Simulation summary

compound; symmetry; case; method; remark; result
monoclinic Pb7S5SeTe; Cm; neutral Vac(S) center (site 3 of 5), 42-atom cell, from the pure elements; MACE-MPA-0 (machine-learned potential); -; E_form 1.81 eV
tetragonal Ti2Ir6B; P4/mmm; neutral Vac(B) center, 36-atom cell; r2SCAN+SOC; -; density of states within about 0.4 eV of the Fermi energy 0.363 states/eV per atom
RhAl5; I4/mcm; -; r2SCAN; -; "lattice parameter along the a axis 6.391 Å; cell parameter along the c axis 9.661 Å"
trigonal SbTeCl; P3m1; freestanding sheet, 2 layers; TASK; -; hole effective mass mh* harmonically averaged over directions 1.218 m_0
monoclinic Cd3AsI3; Pm; Sn(As) center, 1 in 4; r2SCAN; -; "lattice parameter along the a axis 7.598 Å; unit-cell parameter b 4.468 Å; cell parameter along the c axis 8.026 Å; ⟨dNN⟩ (dopant site, 4-fold coordination) 2.743 Å; volume change per atom 2.170 %"
tetragonal Hf4RhAu; P4/mmm; neutral Hf(Rh) center, 24-atom cell; mBEEF; -; density of states within about 0.4 eV of the Fermi energy 0.819 states/eV per atom
rhombohedral Mn3Co3Si2; R3m; -; PBEsol; -; frequency of the lowest Γ-point optical mode (negative values denote imaginary frequencies) 152.5 cm⁻¹
tetragonal Nb2Ru3; I4/mmm; -; PBEsol; -; density of states within about 0.4 eV of the Fermi energy 0.759 states/eV per atom
Rb2ZrCl4Br2; I4/m; (101) surface, 6.0 Å film; PET-MAD-S 1.6+D3(BJ) (machine-learned potential); -; surface energy 0.14 J m-2
monoclinic Sr6ZnIn; C2/m; neutral Sr(In) center, 32-atom cell; BEEF-vdW; doubtful: the average over energy may be far from the value at the Fermi level itself, and can even change the other way; density of states within about 0.4 eV of the Fermi energy 1.057 states/eV per atom
tetragonal Zr2Ru3In; P4/mmm; neutral Vac(Zr) center, 24-atom cell; optB88-vdW; -; density of states within about 0.4 eV of the Fermi energy 0.705 states/eV per atom
trigonal Mn2GeI6; P-31m; neutral Mn(I) center, 27-atom cell; PBEsol+DMFT; not the ground state; "largest long-lived d-shell local moment in the paramagnetic state 4.865 μB; largest instantaneous d-shell magnetic moment 4.878 μB"
monoclinic GeSi13; Cm; -; LDA; doubtful: it includes the strain energy of another functional's geometry; ΔHf 0.01 eV atom⁻¹
rhombohedral BaMg2Zn2Ge2; R-3m; Sb(Ge) center, 1 in 8; SOGGA; -; density of states within about 0.4 eV of the Fermi energy 0.247 states/eV per atom
CoPtCu4Al; Pm; -; LDA; -; "density of states within about 0.4 eV of the Fermi energy 0.620 states/eV per atom; spin polarization ratio near the Fermi energy -34.26 %; maximum site-projected spin moment 1.486 μB"
trigonal Ag3In7Sn2; P3m1; neutral Sn(In) center (site 2 of 7), 36-atom cell; r2SCAN; -; density of states within about 0.4 eV of the Fermi energy 0.372 states/eV per atom
TiPtAg; P2/m; -; r2SCAN+SOC; -; total magnetic moment per atom 0.36 μB/atom
Pd5Sn; -; (110) film, about 9 Å thick ({111} on the underlying cubic axes), with Ni for the outermost Pd; HSE06; -; calculated electronic band gap 0.00 eV
stannite Cu2CdGeSe4; I-42m; In substituting for Cu, 1 in 8; r2SCAN; -; "lattice parameter along the a axis 5.843 Å; cell parameter along the c axis 11.33 Å; ⟨dNN⟩ (dopant site, 4-fold coordination) 2.625 Å; volume change per atom 4.577 %"
tetragonal Zr6Pb2O; P4/mnc; neutral Vac(Zr) center (site 1 of 2), 36-atom cell; HSE06; -; density of states within about 0.4 eV of the Fermi energy 0.572 states/eV per atom
tetragonal Sr2CuO2ClBr; I4mm; La(Sr) center (site 1 of 2), 1 in 10; HSE06; -; substitution energy -1.97 eV
tetragonal Cs2PdI2Br4; I4/mmm; neutral I(Br) center, 36-atom cell, from the pure elements; SevenNet-0 (machine-learned potential); -; E_form 0.32 eV
hexagonal ZrNiAuAl; P-6m2; Pd(Ni) center, 1 in 8; MACE-MPA-0 (machine-learned potential); -; substitution energy -0.51 eV
tetragonal Au8Al; I4/mmm; (101) slab, 7.2 Å film; HSEsol; -; electron work function 4.99 eV